{"formula": "CsKCrF6", "sg": "F-43m", "case": "cell parameters taken from CsKMoF6", "xc": "PW91", "D(E) averaged from about 0.2 eV below to about 0.2 eV above EF [states/eV per atom]": 0.834, "spin polarization near EF [%]": 100, "largest atomic spin magnetic moment [μB]": 1.845}
{"formula": "Sr2RuSnO6", "sg": "P4/mcc", "xc": "DFT (PBE)", "magnetic moment [μB/atom]": 0.20}
{"formula": "Re2MoS5Se", "case": "nanosheet", "xc": "HSE06@PBE", "calculated direct band gap [eV]": 1.100}
{"formula": "Zr2V3Ni", "sg": "R-3m", "xc": "DFT (PBEsol)", "density [g/cm³]": 7.059, "mean distance to the closest neighbouring atom [Å]": 2.655, "a-axis length [Å]": 4.992, "unit cell dimension c [Å]": 12.88, "Ni-site bond length averaged over the 6 nearest neighbours [Å]": 2.586}
{"formula": "HfZrGeTiO8", "sg": "I-4", "xc": "DFT (PBE)", "volume [Å3/atom]": 10.8}
{"formula": "Mg3SeTe2", "sg": "Imm2", "case": "+3% uniaxial strain along [100], other dimensions held", "xc": "DFT (PBEsol)", "static dielectric constant ε0": 8.1}
{"formula": "ZrMoPCl", "sg": "Pmm2", "xc": "r2SCAN meta-GGA", "D(E) averaged from about 0.2 eV below to about 0.2 eV above EF [states/eV per atom]": 0.420, "mean Fermi velocity ⟨vF⟩ [10⁵ m/s]": 2.873}
{"formula": "Ge3Si5", "sg": "Cm", "xc": "PET-MAD-S 1.6 (machine-learned potential)", "enthalpy of formation [eV atom⁻¹]": 0.00}
{"formula": "TaHfSe4", "sg": "P-6m2", "case": "cell parameters taken from TaMoSe4", "xc": "LAK", "calculated band gap [eV]": 0.00}
{"formula": "PbMgSeTe", "sg": "P3m1", "xc": "DFT-LDA", "electron effective mass m* [m₀]": 0.36}
{"formula": "Pb3Si3N8", "sg": "R3", "xc": "PET-OMat-S (machine-learned potential)", "bulk elastic modulus [GPa]": 132}
{"formula": "PbSi11", "sg": "P3m1", "xc": "DFT (PBEsol)", "volume [Å3/atom]": 21.3}